| Formula | Symmetry | Case | Theory | Remark | Result |
|---|---|---|---|---|---|
| monoclinic hafnium oxide | P2₁/c | Ba_{Hf}–Cuᵢ, most stable geometry for each charge state | DD-r2SCAN | the supercell may bias an open shell's anisotropy; not checked against measurements | slope of the formation energy with tensile biaxial strain in the (001) plane (charge 0) -508 meV/%; slope of the formation energy with tensile strain under uniaxial stress along [100] (charge 0) -252 meV/% |
| gas-phase dissociative electron attachment e⁻ + Mg(iPr)2 → Mg(iPr) + iPr⁻ | - | - | r2SCAN-D4//ωB97X-D3(BJ) | not checked against measurements | thermochemical threshold energy at 0 K 2.14 eV |
| aluminum nitride | - | Y_{Al}–V_{N}, charge 0, spin 1/2, about Cs symmetry, nucleus: N with 4 Al at 1.92 to 1.93 Å and 1 Y at 2.85 Å, 2.85 Å from the atom with the most spin | hybrid DFT (HSE06) | - | net p spin on the atom (in its PAW sphere) 0.027 electrons |
| transition state for diffusion of O into the Mo/Si-terminated tetragonal MoSi2(110) surface | - | 1.9 oxygen atoms nm⁻², on the path linking the energetically preferred surface and subsurface (to 2.15 Å depth) positions | rev-vdW-DF2 | - | largest displacement of a host atom 1.46 Å; strain energy of the host lattice 1.54 eV |
| gallium phosphide | - | O_{P}–Hᵢ, charge +1, spin 1/2, about Cs symmetry, nucleus: Ga with 1 H at 2.19 Å and 3 P at 2.33 to 2.34 Å, with the most spin | hybrid DFT (HSE06) | this charge is never the stable one; the isotropic part lacks core polarization | principal ⁶⁹Ga hyperfine value (smallest in size) 671 MHz; principal ⁶⁹Ga hyperfine value (middle in size) 672 MHz; principal ⁶⁹Ga hyperfine value (largest in size) 975 MHz |
| clean GaN(0001)-(2×2) with Ga adatoms | - | reaction Zn(C2H5)2(g) → ZnC2H5* + C2H5* (dissociative adsorption; ZnC2H5 goes to the Ga rest atom and C2H5 to the Ga adatom) at an adatom and the nearest rest atom (bare Ga and bare Ga), A = 1.05 nm² per surface cell | r2SCAN+rVV10 | this method missed its lab check on barriers; no saddle was found; one fragment hasn't reached its own site | activation barrier (from the start of the path) 0.00 eV |
| P out-diffusion at the Al/Sc-terminated Al₃Sc(111) surface | - | 1.1 P atoms/nm², from the most stable subsurface site within 2.15 Å of the surface to the most stable surface site | r2SCAN+rVV10 + harmonic transition-state theory on rescaled rev-vdW-DF2 geometries and vibrations | not checked against measurements; a host atom moved far off its site; metastable, as a structure with a displaced host atom lies over 1 eV lower; the saddle leads to a state with a displaced host atom | log10 of the rate constant in s⁻¹ (200 °C) 10.9; log10 of the rate constant in s⁻¹ (300 °C) 11.3; log10 of the rate constant in s⁻¹ (400 °C) 11.5 |
| amorphous Al₂O₃ bearing F, in a rearranged configuration | - | one impact of a neutral 15 eV Ar atom, incidence ⊥ surface, F 1.32 Å off the incident axis at height 0.7 Å, Al 1.45 Å off it at depth 0.5 Å, slab T = 0 K, depth from the top host atom (+ below, − above) | r2SCAN molecular dynamics | one trajectory, not a mean; a learned potential made the glass | distance from the projectile to its nearest atom (at 47 fs) 2.00 Å; distance from the projectile to its nearest atom (at 59.9 fs) 2.39 Å; distance from the projectile to its nearest atom (at 100.2 fs) 2.77 Å; distance from the projectile to its nearest atom (at 136.2 fs) 2.81 Å; distance from the projectile to its nearest atom (at 154.2 fs) 3.10 Å; distance from the projectile to its nearest atom (at 190.2 fs) 3.71 Å |
| Sc–O bond cleavage in ScCl₂(H₂O)-OSc(OH)₂(H₂O) (a cluster model of Sc₂O₃) by H₃PO₄ in aqueous solution | - | 3 extra explicit H2O, [etchant] = 1 M, incoming ligand coordinates to the metal first | ωB97M-V/SMD//B3LYP-D4 | this method missed its lab check; the change with temperature is unreliable; the metal has fewer neighbors than in many solids, so may react far more easily than its film; the metal may hold too few waters; ωB97M-V's barriers on metals are below measured ones; forms with a further bridge, which can be much lower, were left out | Gibbs energy barrier at 80 °C (largest rise from the reactants or any minimum reached first) 48.1 kJ/mol; log10 of the Eyring rate per bond in s⁻¹ (80 °C, 1 mol/L of etchant) 5.8; Gibbs energy barrier at 160 °C (largest rise from the reactants or any minimum reached first) 50.8 kJ/mol; log10 of the Eyring rate per bond in s⁻¹ (160 °C, 1 mol/L of etchant) 6.8 |
| scission of surface-bound CH₃OH into surface-bound CH₃ and OH on Rh(111) predosed with O to 11.9 atoms/nm² | - | in-plane cell area 1.01 nm² | rev-vdW-DF2 | this method missed its lab check on clean surfaces' barriers | activation barrier from the adsorbed reactant 2.52 eV; reverse activation barrier from the separately adsorbed products 1.51 eV; energy of the transition state relative to the gas-phase reactant 1.73 eV; energy of the transition state less that on the clean surface, both relative to the gas 0.56 eV |
| polar orthorhombic (Pca21) ZrO₂ with Si on 3.12% of the cation sites and Ti on 3.12% of the cation sites | - | σ = 0, Zr₃₀SiTiO₆₄ SQS (one configuration), monodomain, direction 1 = longest axis, direction 3 = +P defined from the fluorite structure | DFT (LDA) | not checked against measurements; the polar phase is strongly distorted; functionals disagree widely | piezoelectric constant d33 -8.2 pm/V; piezoelectric constant d33,f of a clamped film (along c) -8.86 pm/V |
| freestanding (001)-oriented Hf₀.₅Zr₀.₅O₂ thin film 6 cation layers thick, cut from the ferroelectric orthorhombic Pca2_1 phase | - | P along c, Hf and Zr in alternate planes, 1×2 periodicity, 2 OH⁻ on the positive polar surface and 2 H⁺ on the negative polar surface, doping 1 Ca_Hf and 1 V_O per 53 Å², dopant sites in the top cation layer of the positive polar surface | r2SCAN+rVV10 | not checked against measurements; includes a lasting rearrangement of the host; sensitive to the arrangement of H; the k-mesh can miss a band edge | ionisation energy (polarization's positive face) 7.27 eV; ionisation energy (polarization's negative face) 5.47 eV; electron affinity (polarization's positive face) 3.48 eV; electron affinity (polarization's negative face) 1.68 eV; computed band gap (counting any surface states) 3.79 eV |
| reaction MoH2Cp2* → MoH2(cyclo[CCHCHCHCH])(Cp)* + H* on Mo(321) precovered with 10.8 NH per nm² | - | in-plane cell area 1.67 nm² | r2SCAN+rVV10//rev-vdW-DF2 | the same calculation in rev-vdW-DF2 missed its lab check on clean surfaces' barriers; it binds differently on the clean surface | energy of the transition state less that on the clean surface, both relative to the gas 4.70 eV |
| O interstitial near the amorphous Al₂O₃/amorphous SiO₂ interface | - | distance to interface 1 = 2.0 Å, in a-Al₂O₃, local coordination 1 Al + 1 O at q = +1, 3 Al at q = -2 | TASK | one site in one model; the glass itself may hold the carrier; includes a wider rearrangement of the stack; not converged with the cell's size; its depth differs with its charge; the same calculation in HSE06 missed its lab check | transition level above valence band of amorphous Al2O3 (0/-2) 0.58 eV |
| surface-fluorinated wurtzite ZnO(101̄0), θ(F) = 11.9 nm⁻² | - | ligand transfer F* + B(OCH3)3 → OCH3* + BF(OCH3)2, which hands OCH3 to a top Zn atom (originally bonded to 4 F and 1 O), surface area of 1.34 nm² per cell | r2SCAN+rVV10 | the surface is metastable, as it has a lower form | zero-point correction to the activation barrier (from the adsorbed state) -0.01 eV; zero-point correction to the adsorption energy before reaction 0.02 eV; zero-point correction to the reaction energy (from the separated reactants to the separated products) -0.01 eV |
| isolated Pd atom adsorbed at the B-type ledge of Ti(0001) (triangular microfacet geometry) | - | - | transition-state theory on RPBE with PBEsol's prefactor | the same calculation in r2SCAN+rVV10 missed its lab check on barriers; only a scale, as the barrier is under 3 kT | rate per path of hopping on the terrace (400 °C) 2e+11 s⁻¹ |